DFT results

Crystal & Space group & Case & Method & Remark & Result \\
\hline
tetragonal FeLuSi & P4/nmm, no. 129 & - & DFT-HSE06 & - & stiffness matrix element C33 152.1 GPa; stiffness matrix element C44 56.10 GPa; VRH Poisson's ratio 0.228; speed of sound (longitudinal, polycrystalline) 5.005 km/s; polycrystalline transverse sound velocity 2.972 km/s; Debye temperature (elastic) 384.1 K \\
Nb3MoC4 & R-3m & - & DFT-PBEsol & - & stiffness matrix element C33 555.2 GPa; stiffness matrix element C44 253.3 GPa; VRH Poisson's ratio 0.236; speed of sound (longitudinal, polycrystalline) 8.668 km/s; polycrystalline transverse sound velocity 5.093 km/s; Debye temperature (elastic) 760.7 K \\
hexagonal AlC$_2$Nb$_2$Ti & P6$_3$/mmc, no. 194 & on the lattice of TiMo2AlC2 & DFT-PBEsol & - & stiffness matrix element C33 448.6 GPa; stiffness matrix element C44 193.9 GPa; VRH Poisson's ratio 0.246; speed of sound (longitudinal, polycrystalline) 8.727 km/s; polycrystalline transverse sound velocity 5.065 km/s; Debye temperature (elastic) 733.5 K \\
trigonal Al$_3$NP$_2$ & P3m1, no. 156 & on the lattice of Ga3NP2 & DFT-r2SCAN & - & stiffness matrix element C33 238.3 GPa; stiffness matrix element C44 49.90 GPa; VRH Poisson's ratio 0.278; speed of sound (longitudinal, polycrystalline) 8.172 km/s; polycrystalline transverse sound velocity 4.532 km/s; Debye temperature (elastic) 582.1 K \\
hexagonal AlCHf$_2$ & P6$_3$/mmc, no. 194 & on the lattice of Ta2AlC & DFT-HSE06 & - & stiffness matrix element C33 425.3 GPa; stiffness matrix element C44 164.3 GPa; VRH Poisson's ratio 0.244; speed of sound (longitudinal, polycrystalline) 6.309 km/s; polycrystalline transverse sound velocity 3.670 km/s; Debye temperature (elastic) 500.2 K \\
PdCo2PtGe2 & P3m1 & - & DFT-r2SCAN & - & stiffness matrix element C33 132.6 GPa; stiffness matrix element C44 48.50 GPa; VRH Poisson's ratio 0.382; speed of sound (longitudinal, polycrystalline) 4.295 km/s; polycrystalline transverse sound velocity 1.876 km/s; Debye temperature (elastic) 264.1 K \\
BaTiH4 & R-3m & - & DFT-r2SCAN & - & stiffness matrix element C33 148.2 GPa; stiffness matrix element C44 44.96 GPa; VRH Poisson's ratio 0.288; speed of sound (longitudinal, polycrystalline) 4.689 km/s; polycrystalline transverse sound velocity 2.559 km/s; Debye temperature (elastic) 373.6 K \\
tetragonal AgIn$_5$La & P4/mmm, no. 123 & - & DFT-HSE06 & - & stiffness matrix element C33 90.47 GPa; stiffness matrix element C44 16.07 GPa; VRH Poisson's ratio 0.316; speed of sound (longitudinal, polycrystalline) 3.335 km/s; polycrystalline transverse sound velocity 1.731 km/s; Debye temperature (elastic) 194.7 K \\
Ba5AuZn4 & P4/mmm & - & DFT-HSE06 & - & stiffness matrix element C33 34.72 GPa; stiffness matrix element C44 14.84 GPa; VRH Poisson's ratio 0.254; speed of sound (longitudinal, polycrystalline) 2.672 km/s; polycrystalline transverse sound velocity 1.535 km/s; Debye temperature (elastic) 155.9 K \\
hexagonal Pd$_2$Pt$_7$ & P$\bar{6}$2m, no. 189 & - & DFT-r2SCAN & - & stiffness matrix element C33 453.4 GPa; stiffness matrix element C44 13.97 GPa; VRH Poisson's ratio 0.446; speed of sound (longitudinal, polycrystalline) 3.860 km/s; polycrystalline transverse sound velocity 1.207 km/s; Debye temperature (elastic) 164.7 K \\
tetragonal Se$_2$W$_5$ & I4/mmm, no. 139 & - & rVV10 & - & stiffness matrix element C33 103.9 GPa; stiffness matrix element C44 7.70 GPa; VRH Poisson's ratio 0.324 \\
rhombohedral C$_3$Hf$_2$OSn$_2$ & R$\bar{3}$m, no. 166 & at 15 GPa & DFT-HSE06 & - & stiffness matrix element C33 407.3 GPa; stiffness matrix element C44 65.23 GPa; VRH Poisson's ratio 0.305; speed of sound (longitudinal, polycrystalline) 6.054 km/s; polycrystalline transverse sound velocity 3.208 km/s; Debye temperature (elastic) 463.6 K \\
Sr4CaHg & P4/mmm & - & HSEsol & - & stiffness matrix element C33 20.95 GPa; stiffness matrix element C44 10.36 GPa; VRH Poisson's ratio 0.288; speed of sound (longitudinal, polycrystalline) 2.709 km/s; polycrystalline transverse sound velocity 1.477 km/s; Debye temperature (elastic) 138.6 K \\
trigonal C$_2$Ge$_2$TiW$_3$ & P3m1, no. 156 & on the lattice of Nb3TiC2Ge2 & DFT-PBEsol & - & stiffness matrix element C33 244.1 GPa; stiffness matrix element C44 85.39 GPa; VRH Poisson's ratio 0.303; speed of sound (longitudinal, polycrystalline) 4.814 km/s; polycrystalline transverse sound velocity 2.558 km/s; Debye temperature (elastic) 354.9 K \\
Lu3RuGa2Zn3 & P-62m & - & DFT-r2SCAN & doubtful & stiffness matrix element C33 113.6 GPa; VRH Poisson's ratio 0.314; polycrystalline transverse sound velocity 2.010 km/s; Debye temperature (elastic) 252.9 K \\
trigonal Ge$_3$SSe$_5$ & P31m, no. 157 & - & r2SCAN+D3(BJ) & - & stiffness matrix element C33 31.75 GPa; stiffness matrix element C44 9.26 GPa; VRH Poisson's ratio 0.249 \\